DFT results

Compound, System, Functional, Remark, Result
monoclinic ZrO2, K interstitial (K_i), hybrid DFT (HSE06), a lower state may be missing; the carriers may be the host's own; the host's gap may be too narrow; this method missed its lab check, (+1/0) thermodynamic transition level above the valence band edge 4.85 eV; (+1/0) thermodynamic transition level below the conduction band edge 0.41 eV
"W (110), bare", "reaction [C2H3O2]* + MoCl5 → Cl* + [C2H3O2]MoCl4* at a full inhibitor layer of acetic acid (bound by AcOH → C2H3O2* + ½ H2; 7.4 per nm²), 1.48 nm² supercell, gas pressure 10 Pa", transition-state theory on r2SCAN+rVV10, "not checked against measurements; each molecule is taken to wait as the bound ion; the adsorbed precursor is ionized, so this holds only at about one per cell; with estimated vibrations", "Arrhenius activation energy of the reaction from the adsorbed state at 400 °C 2.88 eV; base-10 logarithm of the Arrhenius A factor for reaction from the adsorbed precursor state in s⁻¹ at 400 °C 11.4; common logarithm of the forward reaction rate coefficient (per second, from the adsorbed state) at 400 °C -10.2; log10 of the forward rate per site in s⁻¹ at 400 °C, ignoring the reverse reaction -10.5"